r2SCAN+U+rVV10 run on CsSrVBr₆ (P312, no. 149) finished: Sr quadrupolar coupling magnitude = 24.8 MHz, highest Sr NQR frequency = 4.13 MHz, V_zz at the V nucleus = 7.06 ×10²¹ V/m², EFG asymmetry parameter η at the V site = 0.00, V quadrupolar coupling magnitude = 8.87 MHz, highest V NQR frequency = 1.90 MHz
r2SCAN+rVV10 run on Cs₃BAs₂ (C2/c, no. 15) finished: stiffness matrix element C11 = 26.2 GPa, stiffness matrix element C12 = 12.1 GPa, stiffness matrix element C13 = 11.4 GPa, stiffness matrix element C22 = 22.5 GPa, stiffness matrix element C23 = 11.8 GPa, stiffness matrix element C33 = 27.9 GPa
DFT-r2SCAN run on LaMn₅P₃ (Cmcm, no. 63) finished: n(P 3p) per atom summed over filled states = 4.0, occupied P 3p band center relative to the Fermi level = -4.59 eV
r2SCAN+rVV10 run on BaTeF (C2/m, no. 12) finished: V_zz at the Ba nucleus = 7.65 ×10²¹ V/m², EFG asymmetry parameter η at the Ba site = 0.70, Ba quadrupolar coupling magnitude = 43.6 MHz, highest Ba NQR frequency = 23.5 MHz, V_zz at the Te nucleus = 84.9 ×10²¹ V/m², EFG asymmetry parameter η at the Te site = 0.12
r2SCAN+rVV10 run on RaMn₂Sb₂ (I4/mmm, no. 139) finished: largest sphere-integrated spin magnetisation = 4.15 μB
DFT-r2SCAN run on Mg₃MoO₆ (R3, no. 146) finished: stiffness matrix element C11 = 280 GPa, stiffness matrix element C12 = 110 GPa, stiffness matrix element C13 = 79.8 GPa, stiffness matrix element C33 = 258 GPa, stiffness matrix element C44 = 70.5 GPa, stiffness matrix element C14 = 16.4 GPa
DFT-r2SCAN run on Co₂Pt₃Zn (P4/mmm, no. 123) finished: ρ × λ (worst axis) = 11.7 ×10⁻¹⁶ Ω m², spin polarization of the current = 53 %
DFT-r2SCAN run on ordered Sr₀.₅Ca₀.₅Ge₂ (Immm, no. 71) finished: mean net atomic charge of Sr from Bader analysis = 1.37 e, mean net atomic charge of Ca from Bader analysis = 1.41 e, mean net atomic charge of Ge from Bader analysis = -0.70 e
r2SCAN+U run on LiTl₃Cr₂Cl₉ (P-3m1, no. 164) finished: mean net atomic charge of Li from Bader analysis = 0.92 e, mean net atomic charge of Tl from Bader analysis = 0.80 e, mean net atomic charge of Cr from Bader analysis = 1.56 e, mean net atomic charge of Cl from Bader analysis = -0.72 e
DFT-r2SCAN run on La3Pt4Ga2 (C2/m) finished: formation enthalpy = -1.10 eV per atom
DFT-HSE06 run on RbPb₂F₅ (Immm, no. 71) finished: calculated smallest direct gap = 5.35 eV, calculated fundamental gap including spin–orbit effects = 4.85 eV, calculated minimum direct band gap with spin-orbit coupling = 4.98 eV
DFT-r2SCAN run on V₆GaSi (Pm-3, no. 200) finished: compression modulus = 193 GPa